| Formula | Space group | Functional | States at the Fermi level per eV per atom of its element (Cu 3d) | States at the Fermi level per eV per atom of its element (Ag 4d) | States at the Fermi level per eV per atom of its element (Zn 3d) |
|---|---|---|---|---|---|
| Zn₉Ag₂Cu | No. 2 | r²SCAN | 0.052 | 0.029 | 0.005 |